Calculated properties

amorphous Si$_3$N$_4$ surface with 4.3 NH$_2$ nm⁻² and 4.3 NH nm⁻², reaction Mo(PhEt)2 → Mo(PhEt)* + PhEt (Mo(PhEt)2 = bis(ethylbenzene)molybdenum) at a full inhibitor layer of acetylacetone (enol) (bound by Hacac + NH2* → C5H7O2* + NH3; 3.4 per nm²), less one molecule per cell,, 1.16 nm² surface unit cell by HSE06-D3(BJ)//r2SCAN+rVV10 (remark: not checked against measurements; crowded by its periodic images; from a constrained structure, not a true saddle; its edge-sharing tetrahedra may be unusually reactive; one patch of a glass that a learned potential made; the slab has a lower form; the true top may be higher) => activation barrier (from the adsorbed state) 3.57 eV
otherwise H-covered Si(001)-2×1 with rebonded SB steps, reaction Br* + H* → HBr(g) (recombinative desorption) at the two atoms of the upper terrace's last dimer (Ge-Br and Ge-H), 4.73 nm² cell by HSE06-D3(BJ)//r2SCAN+rVV10 with a CCSD(T) cluster correction (remark: r2SCAN+rVV10 missed its lab check on barriers; a lower path may exist; the saddle may be that of another motion) => activation barrier 2.03 eV, reverse barrier (from the adsorbed products) 0.02 eV, overall barrier (largest rise from any state to a later one, desorption included) 2.29 eV
4H-SiC(000$\bar{1}$) with an adlayer of H, reaction SiH2Cl2(g) + H* → SiH2Cl* + HCl(g) (exchange with a surface group; the two bonds swap partners) at a surface C atom, 0.98 nm² surface cell by RPBE//r2SCAN+rVV10 (remark: not checked against measurements) => activation barrier (from the adsorbed state) 3.07 eV, transition-state energy (relative to the separated reactants) 3.21 eV, reverse barrier (from the adsorbed products) 2.20 eV, overall barrier (largest rise from any state to a later one, desorption included) 3.21 eV
otherwise H-terminated Si(001)-(2×1), reaction SiH2Cl* → SiH* + HCl(g) (elimination from an adsorbed fragment; the group's Cl leaves with one of its own H atoms) at the two atoms of one dimer (Si-SiH2Cl and Si-H), surface cell area 2.36 nm² by ωB97M-V//r2SCAN+rVV10 (remark: not checked against measurements) => activation barrier (from the start of the path) 3.16 eV, reverse barrier (from the adsorbed products) 0.46 eV
a-SiO$_2$ (4.1 OH/nm²), reaction O-H* + SiH(NMe2)3 → O-Si(NMe2)3* + H2 (SiH(NMe2)3 = tris(dimethylamino)silane), 1.45 nm² surface unit cell by optB88-vdW//r2SCAN+rVV10 (remark: r2SCAN+rVV10 missed its lab check on barriers; one patch of a glass that a learned potential made; the slab has a lower form) => activation barrier (from the adsorbed state) 1.38 eV, transition-state energy (relative to the separated reactants) -0.13 eV
adsorbate-free Al(111), reaction Mo(CO)6 → Mo(CO)5* + CO* (dissociative adsorption), surface cell area 1.10 nm² by RPBE//r2SCAN+rVV10 (remark: r2SCAN+rVV10 missed its lab check on barriers) => activation barrier (from the adsorbed state) 1.35 eV, transition-state energy (relative to the separated reactants) 1.54 eV, reverse barrier 0.80 eV, overall barrier (largest rise from any state to a later one) 1.54 eV
fluorine-terminated m-HfO$_2$($\bar{1}$11) with a F surface density of 18.3 nm⁻², etch step *HfF5 + *O + HF(g) + HF(g) → *HfF5-F + *O-H + HF(g) (HF splitting its H-F bond over HfF5 and O, with a second HF as the proton's relay), surface unit cell of 1.31 nm² by ωB97M-V//r2SCAN+rVV10 (remark: not checked against measurements; other bonds change too; the barrier may be largely the molecule's release from another site; the surface is metastable, as it has a lower form) => activation barrier (from the adsorbed state) 1.30 eV, transition-state energy (relative to the separated reactants) -0.17 eV, overall barrier (largest rise from any state to a later one, desorption included) 1.60 eV
clean Ge(111)-2×2 with adatoms, reaction SiH2Cl2(g) → SiH2Cl* + Cl* (dissociative adsorption; SiH2Cl goes to the Ge rest atom and Cl to the Ge adatom) at an adatom and the nearest rest atom (bare Ge and bare Ge), 1.66 nm² cell by RPBE//r2SCAN+rVV10 (remark: r2SCAN+rVV10 missed its lab check on barriers) => activation barrier (from the adsorbed state) 0.64 eV, transition-state energy (relative to the separated reactants) 0.83 eV, reverse barrier 1.12 eV, overall barrier (largest rise from any state to a later one) 0.83 eV
OH-covered Cu$_2$O(100) (5.6 bridging OH per nm²), a model for native Cu oxide, reaction butanal → C4H7O* + H* (by C-H scission), 1.43 nm² surface unit cell by HSE06-D3(BJ)//r2SCAN+rVV10 (remark: r2SCAN+rVV10 missed its lab check on barriers) => activation barrier (from the adsorbed state) 1.70 eV, transition-state energy (relative to the separated reactants) 0.94 eV
hydroxylated monoclinic ZrO$_2$ ($\bar{1}$11) surface with a bridging OH density of 4.5 nm⁻², reaction C2H3O2* + H2O → AcOH + OH* at a full inhibitor layer of acetic acid (bound by AcOH + OH* → C2H3O2* + H2O; 4.5 per nm²), 1.33 nm² surface unit cell by ωB97M-V//r2SCAN+rVV10 (remark: r2SCAN+rVV10 missed its lab check on layers' densities and losses; a higher saddle may lie on the way; the saddle may be that of another motion) => activation barrier (from the adsorbed state) 1.44 eV, transition-state energy (relative to the separated reactants) 0.20 eV
α-phase Al$_2$O$_3$(0001) surface after hydroxylation, with an areal density of bridging OH of 15.3 nm⁻², reaction O-H* + Ti(OiPr)4 → O-Ti(OiPr)3* + iPrOH (first ligand exchange), surface cell area 1.37 nm² by ωB97M-V//r2SCAN+rVV10 (remark: r2SCAN+rVV10 missed its lab check on barriers) => activation barrier (from the adsorbed state) 1.05 eV, transition-state energy (relative to the separated reactants) -0.68 eV, reverse barrier (from the adsorbed products) 1.17 eV, overall barrier (largest rise from any state to a later one, desorption included) 1.05 eV
clean molybdenum (110) surface, reaction nPrCOOH → C4H7O2* + H* (by C-H scission; nPrCOOH = butanoic acid), 1.12 nm² surface unit cell by optB88-vdW//r2SCAN+rVV10 (remark: r2SCAN+rVV10 missed its lab check on barriers) => activation barrier (from the adsorbed state) 0.62 eV, transition-state energy (relative to the separated reactants) -1.22 eV
bare TiN(100), reaction MoCp2H2 → MoH2(C5H5)* + C5H5* (MoCp2H2 = bis(cyclopentadienyl)dihydridomolybdenum) at a full inhibitor layer of bis(dimethylamino)dimethylsilane (bound by SiMe2(NMe2)2 → SiC4H12N* + C2H6N*; 1.1 per nm²), 1.78 nm² cell by r2SCAN+rVV10 (remark: not checked against measurements; its electronic state is in doubt) => activation barrier (from the adsorbed state) 2.08 eV
Ru(0001) with a terrace Cl coverage of 6.0 nm⁻², etch step *RuOCl2 + *Cl → RuOCl3(g) (the Ru is an adatom, and takes Cl from the terrace), surface unit cell of 1.01 nm² by rev-vdW-DF2//r2SCAN+rVV10 (remark: not checked against measurements; a structure isn't fully relaxed; its electronic state is in doubt) => activation barrier 0.18 eV, reverse barrier (from the adsorbed products) 0.05 eV
SnF4(001), ligand transfer F* + Al(CH3)3 → CH3* + AlF(CH3)2, which hands CH3 to a top Sn atom (originally bonded to 6 F), 1.65 nm² cell by HSE06-D3(BJ)//r2SCAN+rVV10 (remark: r2SCAN+rVV10 missed its lab check on barriers; a higher saddle may lie on the way; a lower path may exist; its electronic state is in doubt) => activation barrier (from the adsorbed state) 0.27 eV
(001) CuCl$_2$, ligand transfer Cl* + Zn(C2H5)2 → C2H5* + ZnCl(C2H5), which hands C2H5 to a top Cu atom (originally bonded to 4 Cl), surface unit cell of 1.67 nm² by r2SCAN+rVV10 (remark: this method missed its lab check on barriers; a barrierless path may exist; a higher saddle may lie on the way; a lower magnetic state may exist; a spin crossing wasn't calculated; its electronic state is in doubt) => activation barrier (from the adsorbed state) 0.93 eV